Formula	Space group	Theory	Remark	Conduction-band effective mass [m₀]
Ca4GeSe5	I4, no. 79	LDA	doubtful	0.40
KAlSeTe	I212121	r2SCAN	-	0.28
Li-Zr-Rh-Sn compound LiZrRhSn	F-43m, no. 216	LDA	-	3.13
Li4Rb4TeSe3	I4mm, no. 107	WC	-	0.25